First-principles data

When Na2LiCeI6 in R3, no. 146 is calculated with HSE06, the theoretical minimum direct energy gap is 4.23 eV.

When Ba2ScV3O11 in P21/c is calculated with HSE06, the theoretical minimum direct energy gap is 4.83 eV and the theoretical band gap with SOC is 4.81 eV.

We ran r2SCAN+rVV10 on Gd2CdS4 in Fd-3m, no. 227 and found that its theoretical minimum direct energy gap is 1.47 eV.

We ran HSE06 on LaScS3 in Pnma, no. 62 and found that its theoretical minimum direct energy gap is 2.79 eV and its theoretical band gap with SOC is 2.78 eV.

We ran HSE06 on ordered Mg0.25Cd0.5Zn0.25Se in I-4, no. 82 and found that its theoretical minimum direct energy gap is 2.23 eV, its theoretical band gap with SOC is 2.10 eV and its theoretical smallest direct gap including spin–orbit coupling (SOC) is 2.10 eV.

When Tl2SeBr4Cl2 in I4/mmm is calculated with r2SCAN+rVV10, the theoretical minimum direct energy gap is 2.21 eV and the theoretical band gap with SOC is 1.88 eV.

When ordered Mg0.5Cd0.5Te0.5Se0.5 in R3m, no. 160 is calculated with HSE06, the theoretical minimum direct energy gap is 1.83 eV, the theoretical band gap with SOC is 1.53 eV and the theoretical smallest direct gap including spin–orbit coupling (SOC) is 1.53 eV.

When TlUCl6 in C2/m, no. 12 is calculated with HSE06, the theoretical minimum direct energy gap is 3.65 eV.

When Mg3WO6 in P2_1/c, no. 14 is calculated with HSE06, the theoretical minimum direct energy gap is 4.69 eV, the theoretical band gap with SOC is 4.60 eV and the theoretical smallest direct gap including spin–orbit coupling (SOC) is 4.60 eV.

When CaCr(PO4)2 in C2/m, no. 12 is calculated with HSE06, the theoretical minimum direct energy gap is 1.79 eV.

When NaZn3(H2AsO4)(AsO4)2 in C2/c, no. 15 is calculated with HSE06, the theoretical minimum direct energy gap is 4.81 eV and the theoretical band gap with SOC is 4.61 eV.

When Ba2MnTeO6 in Fm-3m is calculated with HSE06, the theoretical minimum direct energy gap is 2.32 eV and the theoretical band gap with SOC is 2.33 eV.